Computed values

ordered Mg0.2Cd0.8Se(100) surface in I-4, slab thickness = 4.8 Å by HSE06 → mean distance to the nearest neighbour 2.512 Å, distance between the film's outermost nuclei 3.877 Å, shortest distance between two atoms 2.473 Å
Rb2AgCoCl6(10-10) surface in P-3m1, slab thickness = 11.8 Å by HSE06 → mean distance to the nearest neighbour 2.521 Å, distance between the film's outermost nuclei 9.823 Å, shortest distance between two atoms 2.266 Å
Cs2OsO2Cl4(100) surface in I4/mmm, slab thickness = 7.2 Å by HSE06 → mean distance to the nearest neighbour 2.345 Å, distance between the film's outermost nuclei 6.547 Å, shortest distance between two atoms 1.719 Å
tetragonal Heusler MnRh2Sb(100) surface, slab thickness = 8.2 Å by r2SCAN → mean distance to the nearest neighbour 2.652 Å, distance between the film's outermost nuclei 6.564 Å, shortest distance between two atoms 2.566 Å
Sc5HfZn6(010) surface in Cmmm, slab thickness = 20.9 Å by r2SCAN → mean distance to the nearest neighbour 2.848 Å, distance between the film's outermost nuclei 18.89 Å, shortest distance between two atoms 2.802 Å
Sc6Sb5Se(010) surface in C2/m, slab thickness = 18.3 Å by r2SCAN → mean distance to the nearest neighbour 2.853 Å, distance between the film's outermost nuclei 16.85 Å, shortest distance between two atoms 2.677 Å
magnesium azide in Fddd by r2SCAN → mean distance to the nearest neighbour 1.291 Å, lattice constant a 6.696 Å, lattice constant b 9.277 Å, mean distance from Mg to its 8 nearest neighbours 2.533 Å
MoZn3(111) surface in Pm-3m, slab thickness = 4.4 Å by r2SCAN → mean distance to the nearest neighbour 2.536 Å, distance between the film's outermost nuclei 2.700 Å, shortest distance between two atoms 2.526 Å